When ZrGeSiN4 in Imma is calculated with PET-OMat-S (machine-learned potential) (remark: without LO-TO splitting), the highest optical phonon frequency at Γ is 851 cm-1.
We ran DFT-r2SCAN on rhombohedral YFrSe2 in R-3m and found that its me* is 0.47 m0.